Calculated properties

ScSb<sub>2</sub>Se<sub>4</sub>Br, atomically thin sheet; HSE06 hybrid DFT; ionization energy 5.63 eV
(100)-oriented alpha-plumbic oxide surface, 5.1 Å slab; DFT (PBEsol); ionization energy 7.46 eV
(010)-oriented ordered In<sub>0.4</sub>Ga<sub>0.2</sub>Al<sub>0.4</sub>As surface [Cm], 4.1 Å slab; PW91; ionization energy 5.30 eV
(11-20)-oriented ordered Hg<sub>0.5</sub>Zn<sub>0.5</sub>Te surface [R3m], 6.6 Å slab; DFT (PBE); ionization energy 4.96 eV